When monoclinic K3 La3 S3 Se2 Te1 (Cm) is calculated with MACE-MPA-0 (machine-learned potential), the shear modulus (Hill average) is 17.92 GPa, the Young's modulus (Hill average) is 44.61 GPa, the highest zone-centre vibration of the computed cell is 204.5 cm⁻¹, the energy of mixing from KLaSSe and KLaSTe in the R3m structure is 4.354 meV/atom, the Poisson's ratio (Hill average) is 0.245 and the longitudinal speed of sound in a polycrystal is 3.682 km/s.
We ran PET-OMat-S (machine-learned potential) on tetragonal Au1 Ti1 Zr2 (P4/mmm) and found that its shear modulus (Hill average) is 46.71 GPa, its Young's modulus (Hill average) is 122.5 GPa, its elastic constant C11 is 170.5 GPa, its elastic constant C12 is 54.75 GPa, its elastic constant C13 is 95.25 GPa and its elastic constant C33 is 141.5 GPa.